Computed values

formula	symmetry	system	functional	remark	result
ScTiMn₄	#216	Ta incorporated on the Sc sublattice (Ta_{Sc}), 1-in-4 replacement	r²SCAN	doubtful	N(E) within ~0.4 eV of E_F 0.770 states/eV per atom; spin polarisation near the Fermi level 43.20 %; net magnetic moment of the simulation cell (spin only) 15.57 μB; largest on-site spin moment 1.589 μB
VNi₂Zn	#123	-	LDA	-	N(E) within ~0.4 eV of E_F 0.718 states/eV per atom
HfZrIrW₃	#160	-	optB88-vdW	-	N(E) within ~0.4 eV of E_F 0.810 states/eV per atom
Sr₂AuZn₃	#69	-	HSEsol	-	N(E) within ~0.4 eV of E_F 0.525 states/eV per atom
Mo₃RuN₄	#187	Nb incorporated on the Mo sublattice (Nb_{Mo}) (site 1 of 4), Nb doping level: 5.56%	r²SCAN+D3(BJ)	doubtful: the cells may differ in a second way, such as a distortion that only some of them made, so their differences needn't come from the stated change	N(E) within ~0.4 eV of E_F 0.518 states/eV per atom
WAs₂ (tungsten diarsenide)	#12	-	AM05	-	N(E) within ~0.4 eV of E_F 0.409 states/eV per atom
MgAgSn	#216	neutral Sn-on-Ag antisite defect (Sn_{Ag}), supercell size: 24 atoms	BEEF-vdW	-	N(E) within ~0.4 eV of E_F 0.350 states/eV per atom
Ti₅SiCN₃	#44	-	HSE06	-	N(E) within ~0.4 eV of E_F 0.343 states/eV per atom